Calculated properties

[B2GP-PLYP-D3(BJ)//ωB97X-D3(BJ)] the gas-phase dissociation Ni(dmap) → Ni + dmap, dmap: 1-dimethylamino-2-propoxo (remark: not checked against measurements; the double hybrid and the other functionals disagree; spin-contaminated; an electronic state is unsure): energy required to break the bond at T = 0 K = 2.79 eV
[PBE0-D3(BJ)//ωB97X-D3(BJ)] gas-phase dissociation Ti(NH2)(NMe2)2 → Ti(NH2)(NMe2) + NMe2 (remark: not checked against measurements; a structure keeps a stray imaginary mode): energy required to break the bond at T = 0 K = 3.45 eV